Simulation summary

crystal, case, theory, remark, reaction energy from total electronic energies [eV], ΔG at 200 °C with each gas at 1 bar [eV], ΔG at 300 °C with each gas at 1 bar [eV], ΔG at 400 °C with each gas at 1 bar [eV]
reaction Ru(acac)2(CO)2(g) + 1/3 Si3H8(g) → RuSi(s) + 2 CH3CHO(g) + 2 C2H4(g) + 4 CO(g) + 1/3 H2(g), acac: acetylacetonate, rev-vdW-DF2, "this method missed its lab check, putting depositions too far uphill", 4.96, -0.71, -1.79, -2.86
reaction 5 Al(CH3CH(CH2)CH3)3(g) + 2 Ni(CH2CHCH2)2(g) → Ni2Al3(s) + 2 Al(CH3CH(CH2)CH3)2(CH2CHCH2)(g) + 11 CH3C(CH2)CH3(g) + 2 CH3CCH(g) + 13/2 H2(g), -, RPBE//rev-vdW-DF2, "this method missed its lab check, putting depositions too far uphill", 3.89, -8.13, -10.26, -12.39
reaction AlH3(N(CH3)3)(g) + IrF6(g) → Ir(s) + AlF3(g) + N(CH3)3(g) + 3 HF(g), -, rev-vdW-DF2, "this method missed its lab check, putting depositions too far uphill", -9.69, -11.64, -12.07, -12.49
reaction Ni(tmeda)Cl2(g) + H2(g) → Ni(s) + tmeda(g) + 2 HCl(g), tmeda: tetramethylethylenediamine, optB88-vdW//rev-vdW-DF2, "this method missed its lab check, putting depositions too far uphill", 0.83, -0.16, -0.34, -0.53
reaction Co(iPr-dad)2(g) + 37/2 AlH(CH3)2(g) → CoAl(s) + 35/2 AlH2(CH3)(g) + 21/2 CH3CCH(g) + 4 HCN(g) + 14 H2(g), "iPr-dad: 1,4-diisopropyl-1,4-diazabutadiene", RPBE//rev-vdW-DF2, "this method missed its lab check, putting depositions too far uphill", 37.74, 15.79, 12.23, 8.71
reaction 2 Ru(Me-amd)2(CO)2(g) + 3 SiH4(g) → Ru2Si3(s) + 6 C2H4(g) + 4 HCN(g) + 4 CO(g) + 4 H2(g) + 4 NH3(g), "Me-amd: N,N'-dimethylacetamidinate", optB88-vdW//rev-vdW-DF2, "this method missed its lab check, putting depositions too far uphill", 8.34, -4.18, -6.58, -8.97
reaction Ir(C2H4)2Cp(g) + 1/2 [Al(N(CH3)2)3]2(g) → IrAl(s) + 2/3 CpH(g) + 3 CH3NCH2(g) + 8/3 C2H4(g) + 1/3 CH4(g), -, rev-vdW-DF2, "this method missed its lab check, putting depositions too far uphill", 2.93, -1.60, -2.45, -3.29
the reaction Ti(N(CH3)2)3Cp(g) + 4 Al(CH3)3(g) + 9/2 H2(g) → Al3Ti(s) + AlCp(g) + 3 CH3NCH2(g) + 12 CH4(g), -, optB88-vdW//rev-vdW-DF2, "this method missed its lab check, putting depositions too far uphill", -2.21, -4.95, -5.62, -6.24
reaction NiCp(NO)(g) + AlI3(g) + 9/2 H2(g) → NiAl(s) + CpH(g) + NH3(g) + H2O(g) + 3 HI(g), -, r2SCAN+rVV10//rev-vdW-DF2, "this method missed its lab check, putting depositions too far uphill", -2.13, -1.64, -1.64, -1.62
reaction 6 Mo(s) + AlH3(N(CH3)3)(g) → 3 Mo2C(s) + AlN(s) + 6 H2(g), -, optB88-vdW//rev-vdW-DF2, "this method missed its lab check, putting depositions too far uphill", -3.39, -7.07, -7.61, -8.17
"deposition of WSi2(s) from W(C6H6)2(g) and 2 SiH3N(CH3)2(g), releasing 2 CH3NCH2(g), 6 C2H2(g) and 4 H2(g)", -, rev-vdW-DF2, "this method missed its lab check, putting depositions too far uphill", 13.40, 5.92, 4.57, 3.21
the reaction PtCl2(CO)2(g) + Si2H6(g) → PtSi(s) + SiCl2(g) + 2 CO(g) + 3 H2(g), -, rev-vdW-DF2, "this method missed its lab check, putting depositions too far uphill", -0.68, -3.28, -3.77, -4.26
reaction 2 Ni(dmap)2(g) + SiH3N(CH3)2(g) → Ni2Si(s) + 4 CH3N(CH3)CH2C(CH3)O(g) + CH3NCH2(g) + 4 H2(g), dmap: 1-dimethylamino-2-propoxide, optB88-vdW//rev-vdW-DF2, "this method missed its lab check, putting depositions too far uphill", 2.14, -3.72, -4.76, -5.80
the reaction 2 Ir(CH2CHCH2)(CO)3(g) + 9 Al(CH3)3(g) → Ir2Al9(s) + 33/2 C2H2(g) + 6 CO(g) + 29 H2(g), -, rev-vdW-DF2, "this method missed its lab check, putting depositions too far uphill", 47.61, 18.80, 14.06, 9.26
reaction Ru(CH2CHCHCH2)(PhEt)(g) + 12 NH3(g) → Ru(s) + 12 HCN(g) + 20 H2(g), PhEt: ethylbenzene, RPBE//rev-vdW-DF2, "this method missed its lab check, putting depositions too far uphill", 23.79, 7.00, 4.46, 1.86
reaction 1/2 [Cu(iPr-amd)]2(g) + 2 Al(C2H5)3(g) → CuAl(s) + Al(iPr-amd)(C2H5)2(g) + 4 C2H4(g) + 2 H2(g), "iPr-amd: N,N'-diisopropylacetamidinate", RPBE//rev-vdW-DF2, "this method missed its lab check, putting depositions too far uphill", 0.83, -2.45, -3.02, -3.58